Simulation summary

r2SCAN predicts that TiCo8 (I4/mmm) (remark: doubtful: it includes the strain energy of another functional's geometry) has a formation energy per atom of -0.06 eV/atom.
vdW-DF-cx gives a 2D sheet of CrAlSe₃ (Cmc2₁) (1-layer slab) (remark: doubtful: it includes the strain energy of another functional's geometry) a formation energy per atom of -0.62 eV/atom.
r2SCAN predicts that CaNb₃O₈ (Cm) has a formation energy per atom of -2.99 eV/atom.
MACE-MPA-0 (machine-learned potential) predicts that Au₄Si (C222₁) (remark: doubtful) has a formation energy per atom of -0.01 eV/atom.
SevenNet-l3i5 (machine-learned potential) gives MoCoP (Pnma) a formation energy per atom of -0.67 eV/atom.
SevenNet-0+D3(BJ) (machine-learned potential) predicts that LiTa3O8 (P21/c) has a formation energy per atom of -2.85 eV/atom.
LDA gives CaPtAs (P6̄m2) (remark: doubtful: it includes the strain energy of another functional's geometry) a formation energy per atom of -1.03 eV/atom.
r2SCAN+D3(BJ)-ATM gives Rb₂PdO₂ (Immm) a formation energy per atom of -1.16 eV/atom.
r2SCAN gives LaRh₂P₂ (P4/nmm) a formation energy per atom of -1.23 eV/atom.
r2SCAN predicts that La₄Te₂SeS (P2/m) has a formation energy per atom of -2.10 eV/atom.
HSE06 predicts that CaTaGe (P4/nmm) (remark: doubtful: it includes the strain energy of another functional's geometry) has a formation energy per atom of -0.46 eV/atom.
vdW-DF-cx predicts that ScNi₄Pt (Cmmm) (remark: doubtful: it includes the strain energy of another functional's geometry) has a formation energy per atom of -0.35 eV/atom.
HSE06 gives Ir₃RhSn₂ (Pmn2₁) a formation energy per atom of -0.20 eV/atom.
HSE06 gives Y3Co2 (P-3m1) (remark: doubtful: it includes the strain energy of another functional's geometry) a formation energy per atom of 0.16 eV/atom.
r2SCAN gives RbCuZnS2 (Cmme) a formation energy per atom of -0.93 eV/atom.
r2SCAN gives Y₃Sc₃RhSi₂ (P6̄2m) a formation energy per atom of -0.73 eV/atom.
vdW-DF-cx gives TiNbSi (Ima2) (remark: doubtful: it includes the strain energy of another functional's geometry) a formation energy per atom of -0.68 eV/atom.
r2SCAN predicts that Ta₃Se₄ (P6₃/m) has a formation energy per atom of -0.83 eV/atom.
LDA gives ScRu₄Sn₆ (I4̄2m) (remark: doubtful: it includes the strain energy of another functional's geometry) a formation energy per atom of -0.20 eV/atom.
r2SCAN+D3(BJ) predicts that In₂TeSe (P3̄m1) has a formation energy per atom of -0.54 eV/atom.
PBEsol predicts that Y6NiPt3Ag6 (P-6) has a formation energy per atom of -0.64 eV/atom.
HSE06 predicts that Ru₂Co₂CuAl₅ (P4/mmm) (remark: doubtful: it includes the strain energy of another functional's geometry) has a formation energy per atom of -0.60 eV/atom.
r2SCAN gives Ir₃Ge (I4/mcm) a formation energy per atom of -0.09 eV/atom.
PET-OMat-S (machine-learned potential) predicts that Co₃Pd₃HfGe₄ (Pm) has a formation energy per atom of -0.39 eV/atom.
PBEsol gives GdPdSn (P6̄2m) a formation energy per atom of -0.98 eV/atom.
OFR2 predicts that RhPt₃ (I4/mmm) (remark: doubtful: it includes the strain energy of another functional's geometry) has a formation energy per atom of -0.01 eV/atom.
HSE06 gives BaSrZnBi₂ (Cmc2₁) a formation energy per atom of -0.86 eV/atom.
SevenNet-l3i5 (machine-learned potential) predicts that LiBaBiCl₆ (P312) has a formation energy per atom of -1.73 eV/atom.
PBEsol predicts that TaCo₂Ni (I4̄m2) has a formation energy per atom of -0.24 eV/atom.
HSE06+D3(BJ) gives a 2D sheet of Hf₅S₇Se₃ (Cm) (1-layer slab) (remark: doubtful: it includes the strain energy of another functional's geometry) a formation energy per atom of -1.63 eV/atom.
LDA gives Ni₆Co₈AlRu (I4/mmm) (remark: doubtful: it includes the strain energy of another functional's geometry) a formation energy per atom of -0.03 eV/atom.
r2SCAN gives Co₄W₂Si₃Ge (Amm2) a formation energy per atom of 0.05 eV/atom.